Calculated properties

With r2SCAN+rVV10, we obtain for BiGeTe3 [C2/m] (T = 300 K) an ω at 50% κph accumulation of 35 1/cm and an ω at 90% κph accumulation of 108 1/cm.
Calculations on NaBa3SbO6 [R-3c] (T = 300 K) with DFT-r2SCAN yield an ω at 50% κph accumulation of 46 1/cm and an ω at 90% κph accumulation of 141 1/cm.
Calculations on Mo2TeSe3 [P3m1] (T = 300 K) with r2SCAN+rVV10 yield an ω at 50% κph accumulation of 57 1/cm and an ω at 90% κph accumulation of 118 1/cm.
Calculations on CaAl2P2 [P6_3/mmc] (T = 600 K) with DFT-r2SCAN yield an ω at 50% κph accumulation of 116 1/cm and an ω at 90% κph accumulation of 209 1/cm.
Calculations on kosmochlor (NaCrSi2O6) (T = 600 K) with r2SCAN+U yield an ω at 50% κph accumulation of 90 1/cm and an ω at 90% κph accumulation of 402 1/cm.
With DFT-r2SCAN, we obtain for zircon-type ErVO4 (T = 600 K) an ω at 50% κph accumulation of 66 1/cm and an ω at 90% κph accumulation of 294 1/cm.
Calculations on AgTiTeO6 [C2/c] (T = 300 K) with DFT-r2SCAN yield an ω at 50% κph accumulation of 60 1/cm and an ω at 90% κph accumulation of 155 1/cm.
With DFT-r2SCAN, we obtain for CuGaSe2 [P3m1] (at 300 K) an ω at 50% κph accumulation of 35 1/cm and an ω at 90% κph accumulation of 89 1/cm.
With DFT-r2SCAN, we obtain for ErAsTe [Pnma] (at 600 K) an ω at 50% κph accumulation of 52 1/cm and an ω at 90% κph accumulation of 110 1/cm.
Calculations on NbVO4 [P2/c] (T = 300 K) with r2SCAN+U yield an ω at 50% κph accumulation of 88 1/cm and an ω at 90% κph accumulation of 267 1/cm.
Calculations on Rb2Nb6VCl18 [R-3] (T = 600 K) with r2SCAN+U yield an ω at 50% κph accumulation of 30 1/cm and an ω at 90% κph accumulation of 111 1/cm.
Calculations on TiP2S8 [P-4n2] (T = 300 K) with r2SCAN+rVV10 yield an ω at 50% κph accumulation of 39 1/cm and an ω at 90% κph accumulation of 80 1/cm.
Calculations on GaAl(BO3)2 [R-3] (at 600 K) with DFT-r2SCAN yield an ω at 50% κph accumulation of 136 1/cm and an ω at 90% κph accumulation of 389 1/cm.
Calculations on ZnAuF6 [P2_1/c] (T = 300 K) with DFT-r2SCAN yield an ω at 50% κph accumulation of 43 1/cm and an ω at 90% κph accumulation of 90 1/cm.
With DFT-r2SCAN, we obtain for stannite Cu2CoSnS4 (T = 300 K) an ω at 50% κph accumulation of 42 1/cm and an ω at 90% κph accumulation of 76 1/cm.
With r2SCAN+rVV10, we obtain for RbTbCdTe3 [Cmcm] (at 300 K) an ω at 50% κph accumulation of 30 1/cm and an ω at 90% κph accumulation of 80 1/cm.
With DFT-r2SCAN, we obtain for Sr2BiInO6 [P2_1/c] (T = 300 K) an ω at 50% κph accumulation of 58 1/cm and an ω at 90% κph accumulation of 180 1/cm.
With DFT-r2SCAN, we obtain for CaSiN2 [Pbca] (T = 300 K) an ω at 50% κph accumulation of 65 1/cm and an ω at 90% κph accumulation of 414 1/cm.
With DFT-r2SCAN, we obtain for SrMgH4 [Cmc2_1] (T = 300 K) an ω at 50% κph accumulation of 55 1/cm and an ω at 90% κph accumulation of 247 1/cm.
Calculations on PdGeS3 [C2/m] (T = 300 K) with r2SCAN+rVV10 yield an ω at 50% κph accumulation of 73 1/cm and an ω at 90% κph accumulation of 140 1/cm.
Calculations on PtCu3 [Pm-3m] (T = 600 K) with DFT-r2SCAN yield an ω at 50% κph accumulation of 74 1/cm and an ω at 90% κph accumulation of 165 1/cm.
With r2SCAN+rVV10, we obtain for stibnite Sb2S3 [Pnma] (T = 300 K) an ω at 50% κph accumulation of 33 1/cm and an ω at 90% κph accumulation of 112 1/cm.
With r2SCAN+rVV10, we obtain for La2Hf2O5Te2 [I4/mmm] (T = 300 K) an ω at 50% κph accumulation of 53 1/cm and an ω at 90% κph accumulation of 177 1/cm.
Calculations on NaSr3BiO6 [R-3c] (T = 600 K) with DFT-r2SCAN yield an ω at 50% κph accumulation of 51 1/cm and an ω at 90% κph accumulation of 140 1/cm.